{"formula": "zinc-blende AlSb", "case": "Fe interstitial (Feᵢ), defect charge +1, spin moment 3 μ_B, concentration 1·10²⁰ cm⁻³, neglecting scattering by free electrons and holes", "xc": "PBEsol (partly with r²SCAN force constants) + T-matrix and Boltzmann transport", "remark": "the same calculation in r2SCAN missed its lab check on dopants that give free carriers; the defect's scattering is probably a little low; leaves out scattering by the defect's spin or reorientation; sensitive to a small gap between the defect's levels", "lattice thermal conductivity reduction at 300 K [%]": 45, "1/κ_defective − 1/κ_pristine at 300 K [m K/kW]": 20}
{"formula": "B3 (zinc blende) Al₀.₆₇Sc₀.₃₃N substitutionally doped with 8.33 cation% Si and 8.33 anion% C", "case": "unstressed, disorder represented by a single Al₂₈Sc₁₆Si₄C₄N₄₄ quasirandom cell", "xc": "r2SCAN", "remark": "not checked against measurements", "ΔE vs. wurtzite (B4) [meV per formula unit]": 102.6}
{"formula": "pre-reaction complex of the gas-phase ligand exchange MoF₅ + SiH₂I₂ → MoF₄I + SiH₂FI", "case": "spin-1/2 state", "xc": "PBE0-D3(BJ)//ωB97X-D3(BJ)", "remark": "not checked against measurements", "H(298 K) − ΣH(free reactants, 298 K) [kJ mol⁻¹]": -31.1}
{"formula": "the reaction chd* → cyclo[CH2CHCHCHCHCH]* + H* on Ir(100)", "case": "chd: 1,3-cyclohexadiene", "xc": "rev-vdW-DF2", "length of the breaking C-H bond in the transition state [Å]": 1.39, "TS imaginary mode frequency with a frozen slab (absolute value) [cm^-1]": 609, "net Bader charge of the adsorbate at the transition state [e]": -0.05, "zero-point energy contribution to the forward activation barrier [eV]": -0.11}
{"formula": "clean m-HfO₂(001)", "case": "surface Hf atom (bonded to 4 O, and to N of the adsorbate; 0.7 Å below the adsorbate-free surface's top heavy atom) beside intact adsorbed SiMe2(NMe2)2, adsorption density 0.95 nm⁻²", "xc": "PBEsol ΔSCF on r²SCAN+rVV10 geometries", "remark": "its lab check passed, but had no case like this; the surface is metastable, as it has a lower form; a bond of the surface opens; less sure for a transition metal in a compound", "Hf 4f7/2 BE shift from the substrate signal [eV]": 0.15}
{"formula": "hexagonal La₂O₃", "case": "Ge on the La site (Ge_La), defect charge 0, electron spin 1/2, point symmetry close to C_3v", "xc": "HSE06", "remark": "this charge is never the stable one", "total spin-up minus spin-down population of the Ge atoms [electrons]": 0.44, "total spin-up minus spin-down population of the La atoms [electrons]": 0.06, "total spin-up minus spin-down population of the O atoms [electrons]": 0.51}
{"formula": "elementary step Rh(acac)3* → Rh(acac)2* + acac* on Rh(111) with 3.8 CO nm⁻² preadsorbed", "case": "1.57 nm² cell, acac: acetylacetonate", "xc": "harmonic transition-state theory on rev-vdW-DF2", "remark": "this method missed its lab check on clean surfaces' barriers; any barrier to entering the layer is left out; DFT didn't follow the whole path; may be too fast, as any rise to the separated fragments isn't counted", "log10(s_r) at 300 °C, with s_r the reactive sticking coefficient without blocking by the layer": 0.0}
{"formula": "zinc-blende GaP", "sg": "F-43m", "case": "N on P's site next to interstitial H, charge 0, spin 1/2, about C3v symmetry, nucleus: N with 1 H at 1.04 Å and 3 Ga at 2.03 Å, part of the defect, 3.16 Å from the atom with the most spin", "xc": "DD-PBE0 on HSE06 geometries", "¹⁴N isotropic hyperfine coupling constant [MHz]": 57.7, "nitrogen-14 anisotropic hyperfine parameter (A∥ − a)/2 [MHz]": 4.00, "¹⁴N nuclear quadrupole coupling constant [MHz]": 0.02, "N↑ − N↓ in the atom's Voronoi cell [electrons]": 0.076}
{"formula": "AlN(101̄0) with coadsorbed NH₂ and H, one on each first-layer Al and N atom, respectively", "case": "C atom (in C2H8AlN2; bonded to 3 H and C) of the adsorbed product of the step N-AlEt2* + N2H4 → N-AlEt(NHNH2)* + C2H6 (earlier: AlEt3 monomer binds at N-H and loses Et as C2H6), adsorption density 1.08 nm⁻²", "xc": "HSE06 ΔSCF on r²SCAN+rVV10 geometries", "remark": "its lab check passed, but had no case like this; the product may have lower forms", "C 1s binding energy (referenced to the vacuum level of the adsorbate-free surface, calibrated to one measured line) [eV]": 288.95}
{"formula": "aqueous-phase ligand exchange [VO(H₂O)₅]²⁺ + HPO₄²⁻ → [VO(HPO₄)(H₂O)₄] + H₂O", "case": "ligand, in any protonation state: phosphate", "xc": "ωB97M-V/SMD//B3LYP-D4 with no outer waters", "remark": "this method missed its lab check; the method's mean absolute error on like measurements is 9.3 log units", "log10 of the stability constant at 25 °C": 19.8, "standard reaction Gibbs energy at 25 °C [kJ mol⁻¹]": -113.1}
{"formula": "surface reaction Si₃H₈_ad → SiH₃SiHSiH₃_ad + H_ad on Si-terminated TaSi₂(101̄2) in the presence of 15.7 coadsorbed F per nm²", "case": "lateral cell area: 1.53 nm²", "xc": "r²SCAN+rVV10//rev-vdW-DF2", "remark": "the same calculation in rev-vdW-DF2 missed its lab check on clean surfaces' barriers; the layer has a lower arrangement that the search missed; the surface itself rearranges; counts from the reactant's rearranged layer; the top may be too high, as its layer is in a higher form than the reactant's; the search may have missed a lower arrangement of the layer; may include a further rebuilding of the surface", "E_TS relative to the gas-phase reactant [eV]": 0.65}
{"formula": "wz-GaN:Be,Ge with 4.17% Be and 4.17% Ge as percentages of all cation sites", "case": "fully relaxed, one Ga₄₄Be₂Ge₂N₄₈ SQS, uniform switching through the layered hexagonal (P6_3/mmc) structure", "xc": "r2SCAN", "remark": "the same calculation in r2SCAN+rVV10 missed its lab check; real films switch at far lower fields", "intrinsic E_c from the steepest slope of the path (forward) [MV/cm]": 37.5, "intrinsic switching field from the maximum slope of the energy path, backward [MV/cm]": 37.0}